Calculated properties

Crystal, Symmetry, System, Functional, Remark, Result
CaF2, Fm-3m, "point defect La_{Ca}, total magnetic moment 1 μB for q = 0 and 0 μB for q = -1, metastable configuration at q = 0", DD-r2SCAN, -, acceptor ionization energy (0/−1) 10.85 eV; (0/−1) CTL below the CBM 1.92 eV
corundum (Al2O3), -, "point defect Mn_{Al}, overall spin moment 3 μB when the defect charge is +1, 4 μB when it is 0", r2SCAN, this method missed its lab check, (+1/0) CTL above the VBM 2.48 eV; donor ionization energy (+1/0) 4.67 eV
Si, -, "Ga_{Si}-Va_{Si} associate, minimum-energy configuration at every charge state", DD-r2SCAN, -, (+1/0) CTL above the VBM 0.24 eV; pressure coefficient of ε(+1/0) − E_V -23 meV/GPa; linear pressure coefficient of E_CBM − ε(+1/0) 6 meV/GPa
alpha-quartz O2Si, -, "P_{Si}-H_{i} associate, total magnetic moment 1 μB for q = +1 and 0 μB for q = 0, metastable configuration at q = 0", r2SCAN, it has rearranged away from the named sites; one charge is never the lowest (negative U); this method missed its lab check, (+1/0) CTL above the VBM 1.96 eV; donor ionization energy (+1/0) 4.64 eV
ordered Ga0.5Al0.5Sb, P-4m2, "point defect Cd_{Ga}, atomically ordered alloy", r2SCAN+rVV10 with HSE06 band edges + a hydrogenic model with r2SCAN's band mass, "spin-orbit coupling matters here, and is left out; this method missed its lab check", acceptor ionization energy (0/−1) 0.02 eV; (0/−1) CTL below the CBM 1.07 eV
Fe_Pd in free-standing monolayer penta-PdSe2, -, -, dielectric-dependent range-separated hybrid r2SCAN, such values missed their lab check, (+1/0) CTL above the VBM 0.68 eV; donor ionization energy (+1/0) 2.12 eV; absolute (+1/0) transition level (vacuum level = 0) -5.62 eV; acceptor ionization energy (0/−1) 2.33 eV; (0/−1) CTL below the CBM 0.47 eV; absolute (0/-1) transition level (vacuum level = 0) -3.97 eV
HfO2, P42/nmc, interstitial C, HSE06, a lower state may be missing; the host's gap may be too narrow; this method missed its lab check, (+2/−2) CTL above the VBM 3.78 eV; (+2/−2) CTL below the CBM 2.55 eV
InAlP2, P-4m2, Rh on In's site, DD-RSH-CAM, less sure for a partly filled d or f shell, (+1/0) CTL above the VBM 0.64 eV; donor ionization energy (+1/0) 1.74 eV; acceptor ionization energy (0/−1) 1.02 eV; (0/−1) CTL below the CBM 1.36 eV; (−1/−2) CTL above the VBM 1.99 eV; (−1/−2) CTL below the CBM 0.39 eV
interstitial Ir solute atom in hydrogenated amorphous silicon carbonitride SiCN:H (21% H), -, averaged over cells with only the lowest-energy site of each counted, DD-PBE0 on r2SCAN geometries, "not checked against measurements; the glass is a bond-switching model; the guest binds to a flaw of the glass in some cells; a charge between them is left out, as it didn't stay on the guest", (+1/−1) CTL above the VBM 2.54 eV
Ge, -, "Va_{Ge}-F_{i} associate, minimum-energy configuration at every charge state", HSE06, the spin is unsure, acceptor ionization energy (0/−1) 0.30 eV; pressure coefficient of ε(0/-1) − E_V 13 meV/GPa; linear pressure coefficient of E_CBM − ε(0/-1) 38 meV/GPa
rutile SnO2, P42/mnm, "Sb on Sn's site next to a vacancy of Sn, in its lowest form at each charge", HSE06, not checked against measurements, (−2/−3) CTL above the VBM 2.12 eV; pressure coefficient of ε(-2/-3) − E_V 8 meV/GPa; linear pressure coefficient of E_CBM − ε(-2/-3) 47 meV/GPa
AsGa, -, "O_{As}-Va_{Ga} associate, overall spin moment 2 μB when the defect charge is 0, 1 μB when it is -1", HSE06, -, acceptor ionization energy (0/−1) 0.20 eV; (0/−1) CTL below the CBM 1.15 eV
C, Fd-3m, "Cd on C's site, net spin 3 μB at charge +1 and 2 μB at charge 0", HISS, this method missed its lab check, (+1/0) CTL above the VBM 1.93 eV; donor ionization energy (+1/0) 4.09 eV
zircon (O4SiZr), -, "Al_{Si}-F_{O} associate, minimum-energy configuration at every charge state", r2SCAN, one charge would lose its carrier to a band; not checked against measurements, acceptor ionization energy (0/−1) 5.28 eV; pressure coefficient of ε(0/-1) − E_V 30 meV/GPa; linear pressure coefficient of E_CBM − ε(0/-1) -2 meV/GPa
anatase O2Ti, -, "point defect Co_{Ti}, total magnetic moment 3 μB for q = 0 and 4 μB for q = -1, metastable configuration at q = 0", r2SCAN, the same atoms are lower as another defect; the host itself traps this carrier about as well; this method missed its lab check, acceptor ionization energy (0/−1) 0.87 eV; (0/−1) CTL below the CBM 1.65 eV
ordered Mg0.5Zn0.5O, Pmc2_1, "point defect H_{O}, ordered alloy, 2a site coordinated by 2 Mg and 2 Zn at an average distance of 1.98 Å", DD-RSH-CAM + a hydrogenic model with r2SCAN's band mass, the host's gap may be too wide; this method missed its lab check, (+1/0) CTL above the VBM 5.65 eV; donor ionization energy (+1/0) 0.08 eV